DFT results

Calculations on InGa2As3 (space group Imm2) with DFT (LDA) yield a lattice parameter a of 4.070 Å, a b-axis lattice constant of 12.21 Å, a cell parameter along the c axis of 5.761 Å, a density of 5.559 g cm⁻³, a mean NN distance of 2.461 Å and a shortest interatomic distance of 2.437 Å. With DFT-PBEsol, we obtain for a neutral Li-on-Ta antisite in Li3TaO4 (space group Pmn21) (32-atom cell, from the pure elements) an E_f of 13.20 eV. With DFT (LDA), we obtain for the (111) surface of L12 Fe3Ga (space group Pm-3m) (4.2 Å film) a calculated Eg of 0.00 eV. With DFT-PBEsol, we obtain for a thin film exposing the (10-10) face of NaHg2 (~14 Å thick) a work function of 3.94 eV. With HSEsol, we obtain for TiZrSn2S8 (space group C2/m) (remark: doubtful: it includes the strain energy of another functional's geometry) a ΔE_mix vs. R-3m TiSn3S8 and R-3m TiZr3S8 of 30.46 meV/atom. With DFT-PBEsol, we obtain for a (11-20)-oriented InGaAs2 surface (space group P3m1) (film 6.2 angstroms in thickness) a calculated minimum direct band gap of 1.236 eV. When bulk Ga0.5In0.5As (alloy, F-43m) is measured, the band gap is 0.75 eV. Calculations on H2CoO2 (space group P-3m1) with r²SCAN+rVV10 (remark: doubtful: the average over energy may be far from the value at the Fermi level itself, and can even change the other way) yield a density of electronic states g(E) within roughly 0.2 eV on either side of the Fermi level of 1.011 states/eV per atom. With DFT-PBE, we obtain for a (100)-oriented K4OI2 surface (space group I4/mmm) (film 13.4 angstroms in thickness) a VBM depth below vacuum of 2.89 eV.